Calculated properties

CaMg2 (space group P63/mmc), (10-10) surface, 10.8 Å film | PBEsol | specific surface energy: 0.71 J/m2
MgRuSn4 (space group I4/mcm, #140), magnesium-site cadmium (Cd(Mg)), 1 in 4 | PBE | unit-cell parameter a: 6.867 angstrom | cell length c: 11.41 angstrom | average distance from the dopant site to its 10 nearest neighbors: 3.033 angstrom | volumetric strain based on volume per atom: 0.784 %
PaN (space group Fm-3m) | r2SCAN | unit-cell parameter a: 4.946 angstrom [measured: a = 5.047 Å (NaCl type)]
Sc3In2N5(110) (space group I4/mmm, #139), 4.5 Å film | PBEsol | ionisation energy: 4.11 eV
TaNbN2 (space group P-6m2, #187) | PBE | DOS near EF (about ±0.4 eV): 0.087 states/eV per atom
chalcopyrite CuInSe2 (space group I-42d), (110) surface, 8.3 Å film | PBE | average distance from each atom to its closest neighbor: 2.440 angstrom | z_max − z_min of the slab's atomic positions: 6.699 angstrom | shortest interatomic distance: 2.338 angstrom
NaAuTe (space group P63/mmc), (11-20) surface, 4.7 Å film | MS2 | conduction band minimum below the vacuum level: 3.09 eV
CdZn4Se5(11-20) (space group R3m, #160), 4.1 Å film | rev-vdW-DF2 | conduction band minimum below the vacuum level: 3.81 eV
vacancy-ordered double perovskite Cs2PbCl6 (space group Fm-3m), (110) surface, 11.5 Å film | HSE06@PBE | theoretical lowest direct band-gap energy E_dir: 2.547 eV
LiCu2P2 (space group I4/mmm, #139), phosphorus-site sulfur (S(P)), 25% S | AM05 | DOS near EF (about ±0.4 eV): 0.214 states/eV per atom
NiAl2 (space group P-3m1, #164), aluminum-site cadmium (Cd(Al)), 12.5% Cd | r2SCAN | unit-cell parameter a: 2.801 angstrom | cell length c: 6.158 angstrom | average distance from the dopant site to its 3 nearest neighbors: 2.649 angstrom | volumetric strain based on volume per atom: 4.008 %
GaAlN2 (space group R-3m), (11-20) surface, 5.8 Å film | PBEsol | specific surface energy: 2.45 J/m2
BaBiO2Cl (space group Cmcm), (100) surface, 5.8 Å film | r2SCANh | conduction band minimum below the vacuum level: 3.08 eV
Mo3WS8, nanosheet | LAK | conduction band minimum below the vacuum level: 4.14 eV
MgBe2B2O6 (space group Pnnm, #58) | PBEsol | average volume per atom: 7.6 A^3/atom
Bi2SeTe2 (space group R3m, #160) | PBE+D3(BJ) | average volume per atom: 31.5 A^3/atom
Sc2GaAl2N5 (space group Imm2, #44) | PET-OMat-S (machine-learned potential) | elastic-constant Debye temperature TD: 620.0 K
NaMo3Se3(0001) (space group P63/m, #176), 4.5 Å film | vdW-DF-cx (remark: doubtful: it includes the strain energy of another functional's geometry) | specific surface energy: 1.21 J/m2
AlBP2 (space group P-4m2, #115) | PBEsol (remark: doubtful) | static relative permittivity: 11.4
Ga2Al2N3P (space group P3m1, #156), phosphorus-site sulfur (S(P)), 1 in 4 | PBEsol | unit-cell parameter a: 3.282 angstrom | cell length c: 11.01 angstrom | average distance from the dopant site to its 4 nearest neighbors: 2.304 angstrom | volumetric strain based on volume per atom: 0.082 %
TaWS2Se2 (space group Pm, #6), nanosheet, 1 layer | PBE (remark: doubtful) | work function Φ: 5.45 eV
Tl2InGaSe4 (space group I-42m) | r2SCAN (remark: doubtful: it includes the strain energy of another functional's geometry) | TlInSe2–TlGaSe2 mixing energy (I4/mcm endmembers as reference): 1.108 meV atom⁻¹
Cu3NbSe3S (space group R3m, #160), neutral missing niobium atom (v(Nb)), 32-atom cell | PBE | net spin magnetic moment per cell: 1 Bohr magnetons | largest local spin magnetic moment μ_spin: 0.101 Bohr magnetons
SnSi7 (space group P-43m, #215), neutral tin antisite on the silicon site (Sn(Si)) (next to 4 Si), 32-atom cell, Si-rich | MACE-MPA-0 (machine-learned potential) | E_form: -0.30 eV
zinc-blende beryllium selenide (space group F-43m, #216), neutral interstitial hydrogen (H(i)), 54-atom cell | r2SCAN | net spin magnetic moment per cell: 1 Bohr magnetons | largest local spin magnetic moment μ_spin: 0.254 Bohr magnetons
Ni2CuIn3 (space group Cmmm) | LDA | average volume per atom: 16.7 A^3/atom
Au (space group Im-3m), (110) surface, 9.2 Å film | MACE-MPA-0 (machine-learned potential) | specific surface energy: 0.73 J/m2 [measured: Au (Fm-3m): mean surface energy = 1.4 J/m² (solid-vapor)]
Sc4SeS5, nanosheet | HSE06 (remark: doubtful) | conduction band minimum below the vacuum level: 5.01 eV
Ge7C (space group P-43m, #215) | TPSS | theoretical band-gap energy: 0.00 eV
BiSbSeTe2 (space group R3m, #160) | PET-MAD-S 1.6+D3(BJ) (machine-learned potential) (remark: without LO-TO splitting) | top zone-centre optical mode: 176 1/cm
HfTa4C5 (space group Immm), neutral Ta vacancy (site 2 of 2), 30-atom cell, from the pure elements | PET-OMat-S (machine-learned potential) | E_form: 4.35 eV
Pt4SiGe3 (space group Pm, #6), platinum-site silver (Ag(Pt)) (site 3 of 4), 25% Ag | r2SCAN | DOS near EF (about ±0.4 eV): 0.308 states/eV per atom